{"compound": "NaBaNpBr6", "space_group": "P-31c", "method": "r2SCAN+rVV10", "energy above hull [meV/atom]": 78, "cohesive energy [eV/atom]": 3.95, "density [g/cm³]": 4.43, "formation energy with spin-orbit coupling [eV/atom]": -2.012}